Calculated properties

Task: estimate the DFT-r2SCAN result for S4TaTl3 (Pmn2_1).
Answer: ρ 5.84 g/cm3, energy relative to competing phases 47 meV atom⁻¹ and cohesive energy Ec 4.02 eV atom⁻¹

Task: estimate the DFT-r2SCAN result for Be4Rh3 (C2/m).
Answer: ρ 7.98 g/cm3, energy relative to competing phases 12 meV atom⁻¹, cohesive energy Ec 5.14 eV atom⁻¹ and electronic density of states at the Fermi level N(EF) 0.24 per eV per atom

Q: What does r2SCAN+rVV10 give for Li2VCl4 (Imma)?
A: The ρ is 2.51 g/cm3, the energy relative to competing phases is 9 meV atom⁻¹ and the cohesive energy Ec is 3.88 eV atom⁻¹.

Q: What does DFT-PBEsol give for NaTl3 (Pm-3m)?
A: The ρ is 9.75 g/cm3 and the electronic density of states at the Fermi level N(EF) is 0.56 per eV per atom.